Calculated properties

## ScPt2Au (space group No. 119)
r2SCAN results
Vzz at the Sc nucleus: -0.86 ×10²¹ V/m²
asymmetry parameter η of the Sc EFG tensor: 0.00
magnitude of the Sc quadrupole coupling constant: 4.59 MHz
highest Sc NQR frequency: 0.985 MHz

## Pd3Ag4Au4 (space group No. 38)
r2SCAN results
average interband ε₂ between 800 and 2500 nm: 34

## CeAsS (space group Pnma)
r2SCAN results
electronic density of states at the Fermi level N(EF): 0.21 per eV per atom

## Y4RuCu2In (space group No. 166)
r2SCAN results
σ_abs/V for a small spherical nanoparticle in water at λ = 400–700 nm: 17 μm²/μm³
σ_abs/V for a small spherical nanoparticle in water at λ = 700–1350 nm: 7.8 μm²/μm³

## Mg6AlS8 (space group Fm-3m)
r2SCAN results
σ_abs/V for a small spherical nanoparticle in water at λ = 400–700 nm: 0.90 μm²/μm³
σ_abs/V for a small spherical nanoparticle in water at λ = 700–1350 nm: 13 μm²/μm³

## BaIr12B6 (space group No. 166)
r2SCAN results
interband imaginary permittivity ε″ at 0.5 eV: 82
interband imaginary permittivity ε″ at 0.75 eV: 47
interband imaginary permittivity ε″ at 1 eV: 28
interband imaginary permittivity ε″ at 1.25 eV: 29
interband imaginary permittivity ε″ at 1.5 eV: 32
interband imaginary permittivity ε″ at 2 eV: 25

## Pd8Au2S (space group No. 2)
r2SCAN results
minimum palladium–sulfur bond distance d_min: 2.22 Å
minimum palladium–gold bond distance d_min: 2.76 Å
nearest-neighbour Pd–Pd distance: 2.77 Å

## NaYNiH6 (space group F-43m)
r2SCAN results
Vzz at the Na nucleus: 0.10 ×10²¹ V/m²
asymmetry parameter η of the Na EFG tensor: 0.00
magnitude of the Na quadrupole coupling constant: 0.249 MHz
highest Na NQR frequency: 0.125 MHz
Vzz at the Y nucleus: 0.59 ×10²¹ V/m²
asymmetry parameter η of the Y EFG tensor: 0.00

## ScMgAg (space group No. 62)
r2SCAN results
magnitude of the Mg quadrupole coupling constant: 4.90 MHz
highest Mg NQR frequency: 1.41 MHz
Vzz at the Ag nucleus: 8.50 ×10²¹ V/m²
asymmetry parameter η of the Ag EFG tensor: 0.90

## HfSn(PO4)2 (space group C2/m)
r2SCAN results
band gap pressure coefficient: 102 meV/GPa
computed band gap volume deformation potential: -5.58 eV
computed change in the smallest direct energy gap per unit volumetric strain: -6.16 eV
bulk modulus under hydrostatic loading: 54.7 GPa

## niobium tin carbide (space group No. 12)
r2SCAN results
optical reflectivity R at 450 nm: 47 %
optical reflectivity R at 550 nm: 47 %
optical reflectivity R at 633 nm: 48 %
optical reflectivity R at 650 nm: 49 %

## Nb3Cr8Al (space group R3m)
r2SCAN results
occupation n_4d per Nb atom: 4.2
Nb 4d-band center vs. EF (occupied states): -2.29 eV
occupation n_3d per Cr atom: 5.2
Cr 3d-band center vs. EF (occupied states): -2.05 eV
occupation n_3p per Al atom: 2.3
Al 3p-band center vs. EF (occupied states): -3.24 eV

## MnRuAs (space group No. 62)
r2SCAN results
occupation n_4p per As atom: 3.7
As 4p-band center vs. EF (occupied states): -5.15 eV

## CoAl2Cr3S8 (space group No. 160)
r2SCAN results
mh* (ab plane): 5.8 m_0
c-axis hole mass mh,c: 28 m_0

## Ti6BTe2 (space group No. 189)
r2SCAN results
average net Bader charge per Ti atom: 0.93 e
average net Bader charge per B atom: -2.18 e
average net Bader charge per Te atom: -1.71 e

## YPt3Ga6 (space group No. 11)
r2SCAN results
average QTAIM atomic volume of Y: 16.0 Å^3
average QTAIM atomic volume of Pt: 23.5 Å^3
average QTAIM atomic volume of Ga: 14.7 Å^3

## Na5Cr(PO4)2F2 (space group P-3)
r²SCAN+U results
on-site magnetic moment m_Cr: 2.41 μ_B

## Ca2CrNbO6 (space group No. 225)
HSE06 results
computed Eg^dir: 3.47 eV

## Cu2InAlS4 (space group No. 82)
r2SCAN results
ΔE(VB1–VB2): 0.00 eV

## PbBiO(PO4) (space group P-1)
r²SCAN shifted to the HSE06 gap results
threshold energy for direct absorption of 1 per micrometer: 4.83 eV
computed absorption onset energy minus bandgap: 0.16 eV
threshold energy for direct absorption of 10 per micrometer: 5.06 eV
direct absorption coefficient at 589 nm: 0.00 per μm
limiting efficiency of a 0.5-micrometre-thick solar cell based on the direct absorption spectrum: 0.0 %

## YNiRh2Si2 (space group No. 74)
r2SCAN results
interband imaginary permittivity ε″ at 3 eV: 11
interband imaginary permittivity ε″ at 5 eV: 8.7

## LiCo6P4 (space group No. 187)
r2SCAN results
largest local spin moment inside an integration sphere: 0.65 μ_B

## Bi3IrS6 (space group P21/m)
r²SCAN shifted to the HSE06 gap+SOC results
principal refractive index at 589 nm (8° from a): 3.90
refractive index at 589 nm for light polarized nearly perpendicular to the ab plane: 4.17
index of refraction for b-polarized light (589 nm): 4.34

## Rb2Sn2SbAs (space group No. 156)
r²SCAN+rVV10 shifted to the HSE06 gap results
static index of refraction (electronic only): 3.23
ε∞: 10.4
n at 589 nm: 3.87
double refraction at long wavelengths: 0.340
Δn(589 nm): 1.239
threshold energy for direct absorption of 1 per micrometer: 0.58 eV